| Compound | Space group | Case | Functional | Remark | Mean electron mass [m_e] |
|---|---|---|---|---|---|
| brannerite-type ZnV2O6 | C2/m | -2.4% uniaxial strain along [010] | DFT (LDA) | doubtful | 2.00 |